Calculations on beryllium impurity atoms dissolved in iridium(IV) oxide in #136 (rich limits set by the pure elements or spontaneous vacancies, ignoring other compounds) with RPBE on r²SCAN geometries (remark: the same calculation in r2SCAN missed its lab check; this route is in doubt) yield an equilibrium Ea for Ir-vacancy-assisted diffusion from the ground-state site, Ir-rich of 5.40 eV and an equilibrium Ea for Ir-vacancy-assisted diffusion from the ground-state site, O-rich of 3.58 eV.